| compound | space group | system | functional | remark | surface energy γ [J/m2] |
|---|---|---|---|---|---|
| orthorhombic Ca2In3(100) slab | Fdd2 | t_film = 5.4 Å | MS-PBEl | doubtful: it includes the strain energy of another functional's geometry | 0.67 |
| theta-TaN | P-6m2 | (11-20) surface, 8.8 Å film | SevenNet-0 (machine-learned potential) | - | 1.97 |